DFT results

r2SCAN+rVV10 predicts that the band of the Hf-O stretch of OH bonded to Hf (mixed with the motion of the slab's own bonds; one mode per cell) at the reacting site after the step O-HfBr3* + H2O → O-HfBr2(OH)* + HBr (earlier: HfBr4 binds at O-H and loses Br as HBr) on α-cristobalite SiO2(101) with 4.9 single silanols per nm² (1.6 nm² cell) (remark: the product may have lower forms) has a mean length of the stretching bonds of 1.908 Å and a Cartesian force constant between the bond's two atoms (along the bond) of 24.9 eV/Å².